{"formula": "Ca4Bi2O", "sg": "I4/mmm", "xc": "HSE06 with spin-orbit coupling", "Eg,dir − Eg (HSE06+SOC) [eV]": 0.34, "HSE06 band gap reduction due to spin-orbit coupling [eV]": 0.57}
{"formula": "rhombohedral In₈Sb(AsF₆)₇F₆", "sg": "R3̄", "xc": "DFT-r2SCAN", "formation energy per atom [eV atom⁻¹]": -2.27}